| formula | system | functional | remark | Arrhenius activation energy of the surface reaction starting from the adsorbed state at 250 °C [eV] | decadic logarithm of the rate coefficient in s⁻¹ for reaction out of the adsorbed state at 250 °C | log10(k_rev/s⁻¹) at 250 °C | log10 of the reactive sticking probability at 250 °C |
|---|---|---|---|---|---|---|---|
| amorphous SiO₂ surface bearing 4.1 OH groups per nm² | reaction [C5H9O2]* + Ru(tmm)(CO)3 → [C5H9O2]Ru(tmm)(CO)2* + CO (Ru(tmm)(CO)3 = tricarbonyl(trimethylenemethane)ruthenium) at a full inhibitor layer of pivalic acid (bound by tBuCOOH + OH* → C5H9O2* + H2O; 2.8 per nm²), 1.45 nm² cell, gas at 10 Pa | transition-state theory on rev-vdW-DF2//r²SCAN+rVV10 | not checked against measurements; an unconfirmed saddle; one patch of a glass that a learned potential made; the slab has a lower form; with estimated vibrations | 2.07 | -8.0 | 9.2 | -21.3 |